Calculated properties

According to HSE06, Na<sub>2</sub>HfSe<sub>3</sub> [C2/m, no. 12] has a computed band gap of 2.4 eV.

According to r2SCAN, Ba<sub>3</sub>Au<sub>3</sub>Sn [C2/m, no. 12] has an electrons per atom (filled shells, Sn 5p) of 3.4 and a band centre from the Fermi level (filled shells, Sn 5p) of -2.22 eV.

At the r2SCAN level, La<sub>2</sub>Zn<sub>17</sub> [R-3m, no. 166] shows an absorption of a small sphere in water (400 to 700 nm) of 9.8 μm²/μm³ and an absorption of a small sphere in water (700 to 1350 nm) of 3.5 μm²/μm³.

According to r2SCAN+rVV10, Rb<sub>2</sub>MgSiS<sub>4</sub> [Fddd, no. 70] has a mean Bader charge (Rb) of 0.85 e, a mean Bader charge (Mg) of 1.66 e, a mean Bader charge (Si) of 2.67 e and a mean Bader charge (S) of -1.51 e.